adsorbate-free Al(111), surface Al atom (bonded to 9 Al, and to Ti of the adsorbate; 0.1 Å below the adsorbate-free surface's top heavy atom; one of 2 alike) beside the adsorbed product of the step TiCl4 → TiCl3* + Cl*, 0.91 nm⁻² coverage | r2SCAN+rVV10 (remark: the product may have lower forms) | Al-Al bond length (min): 2.74 angstrom | length of the longest aluminum–aluminum bond: 2.92 angstrom | Al–Ti bond length to the adsorbate: 2.60 angstrom